First-principles data

The etch step (*Si)2(*SiCl)SiCl + HCl(g) → (*Si)2SiCl2 + *SiHCl (HCl breaking the Si-Si dimer bond; biaxially strained by +2%) on Si(100)-(2×1), with one Cl on each dimer atom (1.23 nm² cell) was studied in transition-state theory on HSE06-D3(BJ)//r2SCAN+rVV10 (remark: r2SCAN+rVV10 missed its lab check on barriers; a lower path may exist), where its log10 of the reaction rate per free site in s⁻¹ from the gas phase at 1 Torr and 25 °C equals -23.8, its log10 of the reaction rate per free site in s⁻¹ from the gas phase at 1 Torr and 250 °C equals -12.4, its log10 of the reaction rate per free site in s⁻¹ from the gas phase at 1 Torr and 600 °C equals -6.3, its log10 of the elementary-step rate constant in s⁻¹ from the adsorbed state at T = 25 °C equals -18.0 and its log10 of the elementary-step rate constant in s⁻¹ from the adsorbed state at T = 250 °C equals -5.8.
The etch step (*O)Si(OH)3 + H2O(g) → *OH + Si(OH)4(g) (H2O breaking the last Si-O back bond, with a neighbouring group of the surface as the proton's relay; once the site has reacted with 2 H2O) on amorphous SiO2 with 4.1 OH per nm² (at the Si that starts bonded to O at 1.62, O at 1.63, O at 1.63 and O at 1.63 Å, whose 1.63 Å bond breaks, 1.45 nm² cell) was studied in transition-state theory on HSE06-D3(BJ)//r2SCAN+rVV10 (remark: r2SCAN+rVV10 missed its lab check on barriers; one patch of a glass that a learned potential made; one site of one small amorphous model; the surface is metastable, as it has a lower form), where its log10 of the reaction rate per free site in s⁻¹ from the gas phase at 1 Torr and 250 °C equals -9.3, its log10 of the reaction rate per free site in s⁻¹ from the gas phase at 1 Torr and 600 °C equals -5.4, its log10 of the elementary-step rate constant in s⁻¹ from the adsorbed state at T = 25 °C equals -16.6, its log10 of the elementary-step rate constant in s⁻¹ from the adsorbed state at T = 250 °C equals -4.8 and its log10 of the elementary-step rate constant in s⁻¹ from the adsorbed state at T = 600 °C equals 1.3.